{"compound": "first saddle point along the reaction coordinate for Hf–O cleavage by HF2⁻ in water (HfO2 modeled as a Hf(OH)F2-OHf(OH)3 cluster)", "system": "3 further explicit waters, etchant at 1 mol/L, a path on which the metal first binds the new group; at this point: Hf-F forms and H transfer", "method": "ωB97M-V/SMD//B3LYP-D4", "Hf-O Wiberg bond order (bond to the leaving group)": 0.47, "intrinsic atomic orbital charge on the central Hf [e]": 1.86, "intrinsic atomic orbital charge on the leaving O [e]": -0.82, "Hf-F Wiberg bond order (forming bond)": 0.06}
{"compound": "transition structure of aqueous-phase Hf-O bond cleavage in HfF3-OHf(OH)3, a cluster representing HfO2, by OH⁻", "system": "3 further explicit waters, etchant at 1 mol/L, hydrolysis; at this point: Hf-O breaks", "method": "ωB97M-V/SMD//B3LYP-D4", "Hf-O Wiberg bond order (bond to the leaving group)": 0.06, "intrinsic atomic orbital charge on the central Hf [e]": 1.88, "intrinsic atomic orbital charge on the leaving O [e]": -0.89}